Computed values

We ran r²SCAN on Ba₃WN₄ [#61] and found that its E_f is -1.1 eV per atom. When LaZrTa₅W₃ [#129] is calculated with r²SCAN, the mass density is 14.36 g/cm^3, the decomposition energy ΔEd (compound minus competing phases) is 54 meV/atom, the cohesive energy is 7.35 eV per atom and the N(EF) is 0.94 per eV per atom. We ran r²SCAN on OsIr₃Al₄ [#139] and found that its net spin moment is 0.0 μ_B/atom. When BaAuBi(210) [#216] is calculated with r²SCAN (remark: perhaps lowered by a distortion), the surface energy σ is 0.4 J/m². When beryllium-doped GaSb with a dopant concentration of 10^19.75 cm⁻³, annealed at 550 °C after growth at 700 °C, an anion share of 0.65 and a hydrogen partial pressure of 10^−0.5 bar is calculated with VASP (PBEsol with hybrid band edges), the log₁₀ of the free-hole density nh in cm⁻³ is 19.75, the log10 of the compensating charge density in cm⁻³ is 16.55, the log₁₀ solid solubility (cm⁻³) is 19.97 and the supersaturation (μ − μ_sat) is -0.109 eV. We ran VASP (PBEsol with hybrid band edges) on MoS2, doped with 10^19.8 cm⁻³ Nb, grown at 1100 °C with anion share 0.76 and found that its log₁₀ of the free-hole density nh in cm⁻³ is 18.65, its acceptor energy level is 0.177 eV and its supersaturation (μ − μ_sat) is -0.559 eV. When CaCeBi₂O₆ [#6] is calculated with r²SCAN, the mass density is 6.50 g/cm^3 and the cohesive energy is 5.13 eV per atom. We ran r²SCAN on BiICl₂ [#11] and found that its highest hole effective mass in any crystal direction is 21.92 m_0, its splitting between the top two valence bands at the VBM is 0.04 eV, its minimum CB to CB+1 separation ΔE_min around the CBM is 1.17 eV and its smallest energy separation to the next band among states near the valence band maximum is 0.01 eV.